{"compound": "Cs2PbCl2At2", "space_group": "I4/mmm", "system": "(1 0 0) surface, 11.3 Å film", "method": "HSE06", "surface energy [J/m2]": 0.11}
{"compound": "BaPd2Al5", "space_group": "Immm", "system": "(0 1 0) surface, 14.6 Å film", "method": "BEEF-vdW", "remark": "doubtful: it includes the strain energy of another functional's geometry", "surface energy [J/m2]": 1.15}
{"compound": "CrCo", "space_group": "Pmma", "system": "(0 0 1) surface, 4.3 Å film", "method": "MEAM (force field)", "surface energy [J/m2]": 1.85}
{"compound": "ScNi2Sb", "space_group": "P63/mmc", "system": "(10-10) surface, 3.6 Å film", "method": "HSE06", "remark": "doubtful: it includes the strain energy of another functional's geometry", "surface energy [J/m2]": 1.90}
{"compound": "Pt2In3", "space_group": "P-3m1", "system": "(10-10) surface, 3.9 Å film", "method": "MACE-MPA-0 (machine-learned potential)", "surface energy [J/m2]": 0.97}
{"compound": "CrTaC2", "space_group": "P4/mmm", "system": "(1 1 0) surface, 6.5 Å film", "method": "HSE06", "remark": "doubtful: it includes the strain energy of another functional's geometry", "surface energy [J/m2]": 2.07}
{"compound": "ScZr4N5", "space_group": "I4/m", "system": "(1 1 0) surface, 5.1 Å film", "method": "PBEsol", "surface energy [J/m2]": 2.42}
{"compound": "Mg3PdZn", "space_group": "C2/m", "system": "(1 1 0) surface, 8.7 Å film", "method": "PET-OMat-S (machine-learned potential)", "surface energy [J/m2]": 0.76}
{"compound": "Hf2NiZnN", "space_group": "P4/nmm", "system": "(1 0 0) surface, 8.5 Å film", "method": "PBEsol", "surface energy [J/m2]": 1.85}
{"compound": "cobalt monoaluminide", "space_group": "P3m1", "system": "(11-20) surface, 8.0 Å film", "method": "r2SCAN", "surface energy [J/m2]": 1.66}
{"compound": "Ti6Co5Cu", "space_group": "Immm", "system": "(0 0 1) surface, 12.5 Å film", "method": "PBEsol", "surface energy [J/m2]": 2.00}
{"compound": "SrIrZn2", "space_group": "P63/mmc", "system": "(10-10) surface, 3.7 Å film", "method": "PBEsol", "surface energy [J/m2]": 1.14}
{"compound": "Sr3Cu2Ge3", "space_group": "Cmcm", "system": "(110) surface, 7.9 Å film", "method": "vdW-DF3-opt1", "remark": "doubtful: it includes the strain energy of another functional's geometry", "surface energy [J/m2]": 0.99}
{"compound": "BeAs2", "space_group": "P21/c", "system": "(100) surface, 8.4 Å film", "method": "PBEsol+D3(BJ)", "remark": "doubtful: it includes the strain energy of another functional's geometry", "surface energy [J/m2]": 0.96}
{"compound": "CoAu2Zn5", "space_group": "I4/mmm", "system": "(1 0 0) surface, 9.8 Å film", "method": "HSE06", "remark": "doubtful: it includes the strain energy of another functional's geometry", "surface energy [J/m2]": 1.16}
{"compound": "Hg2SnSiAs4", "space_group": "I-4", "system": "(1 0 0) surface, 15.0 Å film", "method": "PBEsol", "surface energy [J/m2]": 0.55}
{"compound": "BaAg5Zn2", "space_group": "Immm", "system": "(0 1 0) surface, 11.4 Å film", "method": "HSE06", "remark": "doubtful: it includes the strain energy of another functional's geometry", "surface energy [J/m2]": 0.68}
{"compound": "CaP4", "space_group": "P21/c", "system": "(0 1 0) surface, 12.9 Å film", "method": "HISS", "remark": "doubtful: it includes the strain energy of another functional's geometry", "surface energy [J/m2]": 0.92}
{"compound": "Nb8Au", "space_group": "I4/mmm", "system": "(1 0 0) surface, 14.5 Å film", "method": "PBEsol", "surface energy [J/m2]": 3.04}
{"compound": "SrRh2As2", "space_group": "I4/mmm", "system": "(101) surface, 19.1 Å film", "method": "SevenNet-l3i5 (machine-learned potential)", "surface energy [J/m2]": 0.57}
{"compound": "AgAl3", "space_group": "P4/nmm", "system": "(110) surface, 8.1 Å film", "method": "r2SCAN", "surface energy [J/m2]": 1.05}
{"compound": "Co4PdAl5", "space_group": "P4/mmm", "system": "(1 0 1) surface, 8.3 Å film", "method": "PBEsol", "surface energy [J/m2]": 2.77}
{"compound": "Ti4C3Bi", "space_group": "R-3m", "system": "(11-20) surface, 4.7 Å film", "method": "MACE-MPA-0 (machine-learned potential)", "surface energy [J/m2]": 2.30}
{"compound": "SrPdCuGe2", "space_group": "I-4m2", "system": "(1 0 0) surface, 4.3 Å film", "method": "HSE12", "remark": "doubtful: it includes the strain energy of another functional's geometry", "surface energy [J/m2]": 0.91}
{"compound": "ordered In0.8Al0.2N", "space_group": "Cm", "system": "(0 1 0) surface, 5.1 Å film", "method": "PET-MAD-S 1.6 (machine-learned potential)", "surface energy [J/m2]": 1.64}
{"compound": "CaPd2Sb", "space_group": "Pnma", "system": "(1 0 0) surface, 11.3 Å film", "method": "HSE06", "remark": "doubtful: it includes the strain energy of another functional's geometry", "surface energy [J/m2]": 1.08}
{"compound": "Mn3ReO6", "space_group": "P21/c", "system": "(0 1 0) surface, 7.8 Å film", "method": "r2SCAN+rVV10", "remark": "not the ground state; doubtful: it includes the strain energy of another functional's geometry", "surface energy [J/m2]": 1.26}
{"compound": "ScZrS", "space_group": "P4/nmm", "system": "(1 0 0) surface, 3.6 Å film", "method": "PBEsol", "surface energy [J/m2]": 1.51}
{"compound": "Pd4Te", "space_group": "Fdd2", "system": "(010) surface, 13.2 Å film", "method": "PET-OMat-S (machine-learned potential)", "surface energy [J/m2]": 0.62}
{"compound": "HfNi6Si6", "space_group": "P6/mmm", "system": "(10-11) surface, 3.7 Å film", "method": "r2SCAN", "surface energy [J/m2]": 1.85}
{"compound": "Pd6CuAl2", "space_group": "Fmmm", "system": "(0 0 1) surface, 18.2 Å film", "method": "PET-MAD-S 1.6 (machine-learned potential)", "surface energy [J/m2]": 1.64}
{"compound": "YHOS", "space_group": "P21/m", "system": "(0 1 0) surface, 5.8 Å film", "method": "LDA", "remark": "doubtful: it includes the strain energy of another functional's geometry", "surface energy [J/m2]": 1.02}